Task: estimate the r²SCAN+rVV10 with HSE06 band edges result for Im-3m Nb(110) on P2/c YTaO4(010) (remark: this method failed a lab check: a barrier's change between two metals on one substrate).
Answer: electron barrier 1.21 eV and hole barrier 4.43 eV

Q: What does r2SCAN meta-GGA give for a film of Tc on amorphous Al₂O₃ (remark: a learned potential made the glass; this method failed a lab check: effective work function on HfO₂)?
A: The effective work function is 4.17 eV.

Q: What does r²SCAN+rVV10 give for CaB₂O₄(001) (Pbcn) covered by Ag(110) (Fm3̄m) (remark: this method failed a lab check: work of separation)?
A: The work of separation is 0.481 J/m².

Task: estimate the r²SCAN+rVV10 with HSE06 band edges result for an InP(110) (F4̄3m)/RuS₂(100) (Pa3̄) stack, fit 2.
Answer: valence offset (film less substrate) 0.642 eV and conduction offset (film less substrate) 0.275 eV

Task: estimate the r²SCAN+rVV10 result for 2L-CrCl₃ (SG 12).
Answer: work of separation 0.196 J/m², shear stiffness 9.69 GPa/nm and gap between the layers' outermost nuclei 3.11 Å

Q: What does r2SCAN meta-GGA give for Zr6ZnTl (P4/mmm)?
A: The mass that the first step takes up as Mg is 5.9 %.

Q: What does HSE06+SOC give for the junction between In₀.₉₃₇₅Ga₀.₀₆₂₅As₀.₉₃₇₅Sb₀.₀₆₂₅ and In₀.₃₁₂₅Al₀.₁₈₇₅Ga₀.₅As₀.₈₁₂₅Sb₀.₁₈₇₅ grown on InAs(001)?
A: The electron barrier from the first layer into the second is 0.390 eV, the hole barrier from the first layer into the second is -0.141 eV, the theoretical first layer's gap is 0.202 eV and the theoretical second layer's gap is 0.451 eV.

Task: estimate the r2SCAN meta-GGA result for a film of Ti₃Co on amorphous SiO₂ (remark: a learned potential made the glass).
Answer: effective work function 3.66 eV, work function of the parted electrode 3.44 eV and unrelaxed work of separation 2.95 J/m²

Task: estimate the r²SCAN+rVV10 result for KLaO₂(0001) (R3̄m) covered by MoTe₂(0001) (P6₃/mmc).
Answer: work of separation 0.309 J/m², shortest distance across 3.70 Å and interface dipole 2.59 eV

Task: estimate the r²SCAN+rVV10 result for BaSnO₃(100) (Pm3̄m) covered by NbAu₂(112̄0) (P6/mmm) (remark: this method failed a lab check: work of separation).
Answer: work of separation 2.67 J/m²

Task: estimate the r²SCAN+rVV10 with HSE06 band edges result for a PdSe₂(001) (Pbca)/GaAs(110) (F4̄3m) stack.
Answer: valence offset (film less substrate) -0.0723 eV

Q: What does HSE06+SOC give for the junction between ZnSe and ZnMgSe (Zn content 75%) grown on GaAs(001)?
A: The electron barrier from the first layer into the second is 0.0381 eV, the hole barrier from the first layer into the second is 0.187 eV, the theoretical first layer's gap is 2.32 eV and the theoretical second layer's gap is 2.54 eV.